First-principles data

Task: estimate the r2SCAN meta-GGA result for a (100) slab of Ga2SeS (Pmn2_1, orthorhombic) (film thickness 9.3 Å).
Answer: mean nearest-neighbour (NN) spacing 2.313 Å and film thickness (nucleus to nucleus) 8.126 Å

Q: What does DFT (PBEsol) give for Va_Sn^0 in Sn3TiS8 (R-3m, rhombohedral) (24-atom supercell, referenced to the pure elements)?
A: The E_f is 1.90 eV.

Q: What does r2SCAN meta-GGA give for Ga_Sc in Sc2YN3 (C2/m, monoclinic) (site fraction 1/10) (remark: doubtful: it includes the strain energy of another functional's geometry)?
A: The substitutional energy is 4.60 eV.

Q: What does PET-OMAD-S (machine-learned potential) give for PtTiSi2 (P2_1/m, monoclinic)?
A: The bulk modulus K is 150 GPa.

Q: What does DFT (PBE) give for a (11-20) slab of NiCoSi4 (R-3m, rhombohedral) (film thickness 5.7 Å) (remark: doubtful: it includes the strain energy of another functional's geometry)?
A: The specific surface energy is 1.59 J m-2.

Task: estimate the Tersoff (force field) result for a (11-20) slab of Si3C (P3m1, trigonal) (film thickness 8.4 Å).
Answer: specific surface energy 0.83 J m-2

Task: estimate the HSE06 hybrid DFT result for a (010)-cut slab of V2O5 (thickness ≈ 12 Å).
Answer: calculated E_gap 2.60 eV

Q: What does DFT-LDA give for a (001) slab of MnP-type NiGe (film thickness 11.7 Å)?
A: The DOS within ~0.2 eV of EF is 0.482 states/eV per atom.

Task: estimate the DFT-LDA result for a (110)-cut slab of TaTiSi4 (~8 Å thick, indexed on the ordered crystal's axes).
Answer: DOS within ~0.2 eV of EF 0.555 states/eV per atom

Q: What does DFT (PBE) give for a neutral Ga vacancy in GaAlN2 (P3m1) (36-atom cell, from the pure elements) (remark: doubtful: it includes the strain energy of another functional's geometry)?
A: The E_f is 7.15 eV.

Q: What does DFT-LDA give for a (010) slab of h-Al2Ti (film thickness 12.0 Å)?
A: The mean nearest-neighbour (NN) spacing is 2.678 Å, the film thickness (nucleus to nucleus) is 10.16 Å and the shortest interatomic distance is 2.633 Å.

Task: estimate the DFT-LDA result for Ti2Ta2PN3 (I4/mmm, tetragonal).
Answer: ΔEf -1.28 eV/atom